AlN(10-10) passivated with one OH group on every outermost Al and one H atom on every outermost N, band of the Al-O stretch of OH bonded to Al (one mode per cell), cell covering 0.9 square nanometres | DFT-PBEsol | mean bond distance of the stretching bonds: 1.749 Å